First-principles data

With GGA-PBEsol, we obtain for Vac_Al^0 in Pd3Al (space group I4/mcm, tetragonal) (32-atom cell, Al-rich) a defect formation energy of 4.0 eV.
Calculations on F_i^0 in Cs2Tl3Br5 (space group C2/m, monoclinic) (30-atom cell, from the pure elements) with optPBE-vdW (remark: doubtful: it includes the strain energy of another functional's geometry) yield a defect formation energy of -1.6 eV.
With r2SCAN+D4, we obtain for As_Ga^0 (site 2 of 8) in ordered GaP0.625As0.375 (space group R3m, rhombohedral) (48-atom cell, from the pure elements) (remark: doubtful: it includes the strain energy of another functional's geometry) a defect formation energy of 2.7 eV.
With MACE-MPA-0 (machine-learned potential), we obtain for a neutral Cs vacancy (4-fold site) in Cs4NiAs2 (space group R-3m) (28-atom cell, from the pure elements) a defect formation energy of 1.0 eV.
With SevenNet-l3i5 (machine-learned potential), we obtain for Vac_Ge^0 in Fe2Co3Ge (space group P-3m1, trigonal) (36-atom cell, from the pure elements) a defect formation energy of 2.2 eV.
Calculations on Vac_Sn^0 (site 2 of 3) in Sr2PdNi3Sn4 (space group P-4m2, tetragonal) (30-atom cell, from the pure elements) with SOGGA11 (remark: doubtful: it includes the strain energy of another functional's geometry) yield a defect formation energy of 2.0 eV.
Calculations on Vac_K^0 (7-fold site) in K2CuBr3 (space group Pnma, orthorhombic) (48-atom cell, from the pure elements) with GGA-PBEsol yield a defect formation energy of 3.2 eV.
Calculations on Vac_Sr^0 (15-fold site) in Sr4Ca3Au2 (space group C2/m, monoclinic) (27-atom cell, from the pure elements) with HSE (remark: doubtful: it includes the strain energy of another functional's geometry) yield a defect formation energy of 1.1 eV.
Calculations on a neutral Mo-on-Al antisite in WMo5Al2 (space group P-4m2) (32-atom cell, from the pure elements) with GGA-PBEsol yield a defect formation energy of 1.8 eV.
Calculations on In_i^0 in RbHg2InTe4 (space group I222, orthorhombic) (32-atom cell, from the pure elements) with GGA-PBEsol (remark: doubtful) yield a defect formation energy of 0.4 eV.
Calculations on a neutral As-on-Al antisite (next to 2 As and 2 Sb) in In4Al4As3Sb5 (space group Fmm2) (32-atom cell, from the pure elements) with HSE (remark: doubtful: it includes the strain energy of another functional's geometry) yield a defect formation energy of 2.0 eV.
With GGA-PBEsol, we obtain for Vac_O^0 (site 2 of 9) in YZr4O9 (space group P1, triclinic) (28-atom cell, from the pure elements) a defect formation energy of 5.5 eV.